At the HSE level, a neutral hafnium vacancy (V_Hf) in GaHfRh4Zn2 in P4/mmm (32-atom simulation cell, with respect to the elemental phases) (remark: doubtful: it includes the strain energy of another functional's geometry) shows a defect formation energy of 5.51 eV. According to GGA-PBEsol, a neutral germanium antisite on the iridium site (Ge_Ir) (4-fold site) in AgGe4Ir3La2 in C222 (30-atom simulation cell, with respect to the elemental phases) has a defect formation energy of -0.08 eV.